Computed values

decomposition of surface-bound CH2NC to surface-bound CH2 and CN on silicon-terminated CoSi2(111) by optB88-vdW//rev-vdW-DF2 (remark: not checked against measurements) -> ΔE_r (each adsorbed species calculated separately) -0.18 eV